Simulation summary

With r2SCAN+U and HSE06, we obtain for CaLaMnNbO$_{6}$ [Pc] a maximum thickness-shear-mode (TSM) coupling coefficient k² of 0.6 %, a maximum e$_{31}$,f of 0.65 C m⁻² and a maximum energy harvesting figure of merit of 1.4 GPa. Calculations on Cu$_{8}$Fe$_{2}$O$_{5}$(PO$_{4}$)$_{4}$ [C2] with r2SCAN+U and HSE06 yield a maximum thickness-shear-mode (TSM) coupling coefficient k² of 0.3 %, a maximum e$_{31}$,f of 0.18 C m⁻² and a maximum energy harvesting figure of merit of 0.29 GPa. Calculations on MgMn3Te4 [P-4m2] with r2SCAN+rVV10 and PBEsol+U yield a maximum thickness-shear-mode (TSM) coupling coefficient k² of 0.6 %, a maximum e$_{31}$,f of 0.09 C m⁻² and a maximum energy harvesting figure of merit of 0.11 GPa. Calculations on La$_{4}$Ga$_{6}$O$_{15}$ [Ima2] with r2SCAN yield a maximum thickness-shear-mode (TSM) coupling coefficient k² of 9.3 %, a maximum e$_{31}$,f of 1.28 C m⁻² and a maximum energy harvesting figure of merit of 7.9 GPa. With r2SCAN, we obtain for Ca$_{2}$AgBiS$_{4}$ [Fmm2] a maximum thickness-shear-mode (TSM) coupling coefficient k² of 24.4 %, a maximum e$_{31}$,f of 1.33 C m⁻² and a maximum energy harvesting figure of merit of 4.6 GPa. Calculations on Ba4CaCu2O6(CO3) [Amm2] with r2SCAN (remark: Its Cu is formally divalent, but has no moment here. Opposed spins weren't tried, and may lie lower and have a far wider gap, so this state and its values may be false) yield a maximum thickness-shear-mode (TSM) coupling coefficient k² of 0.0 %, a maximum e$_{31}$,f of 0.13 C m⁻² and a maximum energy harvesting figure of merit of 0.11 GPa. Calculations on Ga$_{4}$B$_{6}$O$_{15}$ [R3] with r2SCAN yield a maximum thickness-shear-mode (TSM) coupling coefficient k² of 1.2 %, a maximum e$_{31}$,f of 0.24 C m⁻² and a maximum energy harvesting figure of merit of 1.1 GPa. With r2SCAN, we obtain for ferroelectric lithium tantalate [R3c] a maximum thickness-shear-mode (TSM) coupling coefficient k² of 26.7 %, a maximum e$_{31}$,f of 2.83 C m⁻² and a maximum energy harvesting figure of merit of 22.7 GPa. Calculations on Mg$_{2}$CdO$_{3}$ [Cc] with r2SCAN yield a maximum thickness-shear-mode (TSM) coupling coefficient k² of 14.2 %, a maximum e$_{31}$,f of 0.84 C m⁻² and a maximum energy harvesting figure of merit of 11.0 GPa. Calculations on NiSnO3 [R3c] with r2SCAN+U and HSE06 yield a maximum thickness-shear-mode (TSM) coupling coefficient k² of 1.0 %, a maximum e$_{31}$,f of 0.43 C m⁻² and a maximum energy harvesting figure of merit of 2.0 GPa. With r2SCAN+U and HSE06, we obtain for Ti$_{2}$V$_{2}$O$_{7}$ [P1] a maximum thickness-shear-mode (TSM) coupling coefficient k² of 2.6 %, a maximum e$_{31}$,f of 0.74 C m⁻² and a maximum energy harvesting figure of merit of 4.5 GPa. With r2SCAN+rVV10 and r2SCAN, we obtain for SbP$_{5}$ [Cm] a maximum thickness-shear-mode (TSM) coupling coefficient k² of 4.5 %, a maximum e$_{31}$,f of 0.36 C m⁻² and a maximum energy harvesting figure of merit of 1.1 GPa. Calculations on gamma-SeO2 [Pmc21] with r2SCAN+rVV10 and r2SCAN yield a maximum thickness-shear-mode (TSM) coupling coefficient k² of 27.5 %, a maximum e$_{31}$,f of 0.53 C m⁻² and a maximum energy harvesting figure of merit of 2.5 GPa. With r2SCAN, we obtain for GaAlAsP [R3m] a maximum thickness-shear-mode (TSM) coupling coefficient k² of 0.2 %, a maximum e$_{31}$,f of 0.12 C m⁻² and a maximum energy harvesting figure of merit of 0.2 GPa. With r2SCAN, we obtain for ZnBeO2 [I-42d] a maximum thickness-shear-mode (TSM) coupling coefficient k² of 3.6 %, a maximum e$_{31}$,f of 0.69 C m⁻² and a maximum energy harvesting figure of merit of 5.8 GPa. With r2SCAN+rVV10 and r2SCAN, we obtain for zinc indium telluride (ZnIn$_{2}$Te$_{4}$) [P$\bar{4}$2m] a maximum thickness-shear-mode (TSM) coupling coefficient k² of 1.0 %, a maximum e$_{31}$,f of 0.17 C m⁻² and a maximum energy harvesting figure of merit of 0.29 GPa.